Calculated properties

Calculations on Al5CuW2 (#115) with DFT-PBEsol yield a magnetic moment of 0.00 μB per atom.
With DFT (r2SCAN), we obtain for GaZnSbTe (#160) a r2SCAN-calculated ε_inf of 11.11.
Calculations on the (1 0 0) surface of VFeTe2 (#14) with r2SCAN+rVV10 yield a vacuum work function of 4.66 eV.
With DFT (r2SCAN), we obtain for SnLa2Sb (#166) a specific surface energy of the easiest face in its most favourable termination of 0.50 J/m2 and a Φ (lowest-energy face, lowest-energy termination) of 2.75 eV.
Calculations on ZrNa2SiO5 (#14) with DFT (r2SCAN) yield a shear modulus of elasticity of 62 GPa and an E of 156 GPa.
With DFT (r2SCAN), we obtain for MnTi3 (#225) (elements: metals) a lowest antisite pair formation energy of 0.54 eV.
Calculations on La3Sc (Pm-3m) with r2SCAN+rVV10 yield a magnetic moment of 0.00 μB per atom.
Calculations on the (1 0 0) surface of TiHf2Si2 (#127) with DFT (r2SCAN) yield a surface energy of 2.24 J/m2.
Calculations on the (2 0 1) surface of ReNb2B2 (#127) with DFT (r2SCAN) yield a vacuum work function of 4.58 eV.
With r2SCAN+rVV10, we obtain for the (010) surface of Fe3CoGa (Cm) a surface energy of 2.38 J/m2.
Calculations on Sn6SiO8 (#216) with derived from HSE06, and from the study of self-trapping (r2SCAN, with the carrier's self-interaction removed), with any spin-orbit correction yield a calculated energy gap, corrected for any spin-orbit coupling, minus the depth of the self-trapped hole (STH) state measured from the VBM of 1.69 eV.
Calculations on Zr6C2O (#58) with DFT (r2SCAN) yield a V/N of 16.7 Å³/atom.
Calculations on the v_Tb⁰ defect in GaPt6Tb2 (#12) (Tb-rich regime) with DFT (r2SCAN) yield a defect formation enthalpy ΔH_f of 5.04 eV.
Calculations on the (11-22) surface of AlB2-type TaB2 (P6/mmm) with DFT-PBEsol yield a surface energy of 2.08 J/m2.
Calculations on Ga2GeO6H2 (#33) with DFT (r2SCAN) yield an energy gain upon hole self-trapping of 0.91 eV and a depth of the hole polaron level of 2.30 eV.
Calculations on the (1 1 0) surface of IrMoTi2 (#225) with r2SCAN+rVV10 yield a vacuum work function of 4.52 eV.
With DFT (r2SCAN), we obtain for AlGa2Ho6 (#71) (element: Ga) a V_zz(Ga) of 9.13 10²¹ V/m², an EFG asymmetry parameter η at Ga of 0.31, a Ga-69 QCC of 37.76 MHz and a ν_NQR(⁶⁹Ga) of 19.18 MHz.
Calculations on Hf2Se (#194) with DFT (r2SCAN) yield a fully quasi-harmonic mean linear thermal expansivity at T = 300 K computed with r2SCAN of 7.7 10⁻⁶/K and a fraction of the positive contribution to thermal expansion canceled by modes with negative Grüneisen parameters at 300 K (r2SCAN) of 0.00 %.
In experiments on SnHgTl2Se4 (I-42m), the density is 7.7871 g/cm³ (tetragonal, X-ray density). Calculations on SnHgTl2Se4 (#121) with r2SCAN+rVV10 yield a density ρ of 7.73 g/cm3, a decomposition energy (negative if stable) of -13 meV atom⁻¹ and an energy of cohesion of 2.88 eV atom⁻¹.
With DFT (LDA), we obtain for Sn at infinite dilution in Ru3Mo (#187) a solution enthalpy ΔH_sol of tin of 0.15 eV, a solution enthalpy ΔH_sol of Sn at the solid solubility limit of 0.46 eV and a lattice volume change per dissolved tin atom of 5.4 Å³.
Calculations on Zn3Ni4Si (#123) with DFT (r2SCAN) yield a density ρ of 8.34 g/cm3, a decomposition energy (negative if stable) of 24 meV atom⁻¹, an energy of cohesion of 3.79 eV atom⁻¹ and a N(E_F) of 0.36 per eV per atom.
With B3LYP, we obtain for CrSn15O32 (Fmmm) a formation energy of -1.67 eV atom⁻¹.
With DFT (r2SCAN), we obtain for Ir2RuSi2 (#164) a density ρ of 12.86 g/cm3, a decomposition energy (negative if stable) of 39 meV atom⁻¹, an energy of cohesion of 6.55 eV atom⁻¹ and a N(E_F) of 0.51 per eV per atom.
With DFT (r2SCAN), we obtain for Zn3Ba2Ge5 (#115) a V/N of 22.2 Å³/atom.
Experiment gives IrS2 (Pnma) a formation enthalpy of -138 kJ/mol. Calculations on IrS2 (Pnma) with DFT (r2SCAN) yield a formation energy of -0.52 eV atom⁻¹.
Calculations on manganochromite (Cr2MnO4) with r2SCAN+U+rVV10 yield a formation energy of -2.34 eV atom⁻¹.
Calculations on MgCaSi2As4 (#82) with DFT (r2SCAN) yield a formation energy of -0.51 eV atom⁻¹.
With DFT (r2SCAN), we obtain for Heusler SnNbNi2 a formation energy of -0.20 eV atom⁻¹.
With r2SCAN+rVV10, we obtain for SrAu2In2 (Pnma) a density ρ of 9.71 g/cm3, a decomposition energy (negative if stable) of -12 meV atom⁻¹, an energy of cohesion of 3.60 eV atom⁻¹ and a N(E_F) of 0.43 per eV per atom.
With DFT (r2SCAN), we obtain for AuCd15Hg16O16Se16 (#1) (remark: the magnetic order is undecided) a magnetic moment of 0.02 μB per atom.
With r2SCAN+rVV10, we obtain for CuPdSr2 (#194) an incompressibility of 28 GPa.
With r2SCAN+rVV10, we obtain for AlPtTiLi (#216) an incompressibility of 150 GPa.